Computed values

When C2H6Hg (P2_1/c) (+1.12% shear strain between [001] and [010]) is calculated with r²SCAN+D3(BJ)-ATM, the calculated band-gap energy is 4.40 eV.
We ran r2SCAN on Hf3Zr2MnGaSb2 (Amm2) (spins alternating (001) planes) and found that its calculated band-gap energy is 0.00 eV.
We ran r²SCAN+D3(BJ) on PbH4 (C2/c) (at 1 GPa) and found that its atomic volume is 13.3 Å^3/atom.
When C18H8B2N4O4 (P-1) (at 3 GPa) is calculated with HSEsol, the calculated band-gap energy is 0.87 eV.